DFT results

[DFT-PBE] ZrTi2Pb2Sn2 [Fmmm]: DOS within ~0.2 eV of E_F = 0.810 states/eV per atom
[DFT-PBE] rhombohedral SnSi3Ge4 [No. 160], (0001) in-plane biaxial strain of -2.25%, no out-of-plane cell relaxation: DOS within ~0.2 eV of E_F = 0.089 states/eV per atom, strain energy E_s = 13.02 meV per atom, direction-averaged in-plane stress σ_ip (positive for tension) = -3.893 GPa
[DFT-PBE] C15 ScAl2, uniaxial strain ∥ [111]: +0.75%: DOS within ~0.2 eV of E_F = 0.610 states/eV per atom, strain energy E_s = 0.456 meV per atom, uniaxial tensile stress (negative in compression) = 1.114 GPa
[rev-vdW-DF2] rhombohedral AuAlNI [No. 160]: DOS within ~0.2 eV of E_F = 0.332 states/eV per atom, mean magnitude of the group velocity on the Fermi surface = 6.350 10⁵ m/s
[DFT (LDA)] NiO [P4/nmm]: DOS within ~0.2 eV of E_F = 0.869 states/eV per atom
[DFT-PBEsol] MoCrSi2 [P21], +1.6% biaxial strain in the (100) plane: DOS within ~0.2 eV of E_F = 0.931 states/eV per atom, strain energy E_s = 9.087 meV per atom, direction-averaged in-plane stress σ_ip (positive for tension) = 6.577 GPa
[r2SCAN+rVV10] La2CrFeO6 [R-3] (remark: doubtful): DOS within ~0.2 eV of E_F = 1.238 states/eV per atom
[rSCAN] SnC [Pnnm]: DOS within ~0.2 eV of E_F = 0.081 states/eV per atom
[TPSS] tetragonal RuCoNiSi6 [No. 107], external pressure of 1.5 GPa: DOS within ~0.2 eV of E_F = 0.355 states/eV per atom
[optB88-vdW] hexagonal HfN [No. 194] (remark: doubtful: the k-mesh, or the interpolation on it, may be too coarse): DOS within ~0.2 eV of E_F = 0.271 states/eV per atom, mean magnitude of the group velocity on the Fermi surface = 6.353 10⁵ m/s
[DFT-PBEsol] Nb: DOS within ~0.2 eV of E_F = 1.465 states/eV per atom, mean magnitude of the group velocity on the Fermi surface = 5.782 10⁵ m/s, m.p. = 2667 K; vs expt.: melting point = 2468 °C (cubic)
[DFT-PBEsol] tetragonal Mn6ZnGeC2 [No. 123], applied [100]–[001] shear of +6.75%: DOS within ~0.2 eV of E_F = 0.754 states/eV per atom, spin polarization near E_F = -40.24 %, maximum local spin moment = 2.206 μB, strain energy E_s = 10.24 meV per atom, σ_shear = 4.805 GPa